Calculated properties

Within time-dependent LDA, MgCl2 (magnesium dichloride) (Pnma) is found to have a TDDFT principal electron energy-loss peak position of 20.1 eV.
Within r2SCAN+U, Li2MnF5 (C2/m) is found to have a largest atomic magnetic moment of 3.27 μB, a volume magnetization μ0M of 0.00 T and a lowest energy among non-FM spin configurations, referenced to FM of -43 meV per magnetic atom.